Computed values

[r²SCAN] wurtzite GaN with Ca on 18.8% of the cation sites and compensating vacancies on 6.25% of the N sites, stress-free, one quasi-random Ga39Ca9N45 cell (remark: not checked against measurements): ε⊥(0) relative to c at fixed strain = 11.25, low-frequency dielectric constant for E ∥ c, clamped cell = 12.41